Simulation summary

We ran PET-OMATPES (a learned potential) on a Σ = 5 (310) cobalt grain boundary with boron segregated to both interstitial void 1 and the spacious substitutional site and found that its average segregation energy per defect is -1.26 eV, its γ_GB is -0.616 J/m² and its grain boundary excess volume is 0.964 angstrom.

We ran OrbMol (a learned potential, on PBE0 structures) on H3Si-OH and found that its bond energy E(Si–O) is 5.238 eV and its reaction energy with a CF radical is -2.207 eV.

When CH2O leaving (H3C)2(H3SiO)Si-OCH2F is calculated with MP2 (Psi4), the barrier is 1.568 eV and the energy change of the reaction is 0.001 eV.

We ran kinetic Monte Carlo on the mean of r²SCAN and BEEF-vdW on oxygen on a monolayer of Pt on Ir(111), after 30 L of O2 at 200 K and found that its O adatom coverage is 0.00 ML.

When Sb_Si at the a-Ti0.50Si0.50/Si contact (sample 15, plane 2, site 4, neighbours: 1 Ti, 4 Si) is calculated with PET-MAD (a learned potential, unrelaxed), the segregation energy E_seg from the bulk is -0.0604 eV.

When P-doped a-Ti0.50(Si,Ge)0.50/Si0.5Ge0.5 contact sample 12 (dopant on Si site 2, plane 3, coordination: 2 Ge + 2 Si) is calculated with r²SCAN (VASP, relaxed), the segregation energy E_seg from the bulk is -0.521 eV, the electron barrier height shift is -0.821 eV and the V_doped − V_undoped is -0.314 Å3.

When the Ru (11-23) GB with V_Ru (tight site) is calculated with LDA (CP2K, on a learned potential's structure), the RA product is 0.7552 fΩ m².

We ran PET-MAD (a learned potential) on Ca (q = +2) diffusing via the O-Si⁴⁺-O path in amorphous SiO2 (model A, site 5, Si-O-Si bond angles of 119° and 156°) and found that its defect formation energy E_form (atom referenced to its energy in c-Si, reference host in the same charge state) is -1.78 eV and its net energy change on hopping is -2.99 eV.

We ran r²SCAN (our DFT code) on atomic oxygen on the Hf(0001) surface and found that its adsorption energy of oxygen at a coverage of 1/4 ML is -6.39 eV, its differential adsorption energy of oxygen on going from 1/4 to 1/2 monolayer is -6.25 eV, its oxygen adsorption energy for the coverage step from 1/2 to 1 ML is -5.64 eV and its frequency of the oxygen vibration normal to the surface at 1/4 ML coverage is 446 cm-1.

We ran PET-MAD (a learned potential) on a Σ17(410) grain boundary in Mo, second form and found that its γ_GB is 2.07 J/m² and its grain boundary excess volume is 0.212 angstrom.

When oxygen on a monolayer of Ir on Os on Ir(111) is calculated with RPA (VASP), the adsorption energy of oxygen at a coverage of 1/4 ML is -1.46 eV, the differential adsorption energy of oxygen on going from 1/4 to 1/2 monolayer is -1.00 eV and the oxygen adsorption energy for the coverage step from 1/2 to 1 ML is -0.0534 eV.

We ran r²SCAN (our DFT code, unrelaxed) on the Ga-doped a-Co0.50Si0.50/Si contact (sample 3, dopant on Si site 1 in plane 3, with 4 Si neighbors) and found that its segregation energy E_seg from the bulk is -0.214 eV and its electron barrier height shift is 0.449 eV.

When oxygen on Al(111) at +10.5% strain is calculated with PET-MAD (a learned potential), the adsorption energy of oxygen at a coverage of 1/4 ML is -5.30 eV, the differential adsorption energy of oxygen on going from 1/4 to 1/2 monolayer is -5.74 eV, the oxygen adsorption energy for the coverage step from 1/2 to 1 ML is -6.41 eV and the frequency of the oxygen vibration normal to the surface at 1/4 ML coverage is 344 cm-1.

When a Σ9(221) grain boundary in Ir with S for its roomy atom and Cl for its tight atom is calculated with PET-MAD (a learned potential), the average segregation energy per defect is -2.07 eV and the grain boundary excess volume is 2.04 angstrom.

When a Ru (20-21) grain boundary with S at interstitial site 1 and O at interstitial site 2 is calculated with LDA (SIESTA, on a learned potential's structure, single-ζ), the RA product is 0.8285 fΩ m².

We ran PET-MAD (a learned potential) on the O–Si⁴⁺–O migration pathway of Tl around site 30 at the SiO2/Si(001) interface (model A, Si–O–Si = 161° and 154°, strain ε = +2.6%) and found that its net energy change on hopping is 6.74 eV and its migration energy is 6.74 eV.